I substituting for As in ordered AlSb0.75As0.25 (P-43m, No. 215) (chemically ordered alloy) was studied in HSE06, where its distance from the I atom to its nearest neighbour, Al (charge +1) equals 2.85 Å, its displacement of the I atom from the lattice site (charge +1) equals 0.07 Å, its distance from the I atom to its nearest neighbour, Al (charge 0) equals 2.84 Å and its displacement of the I atom from the lattice site (charge 0) equals 0.08 Å.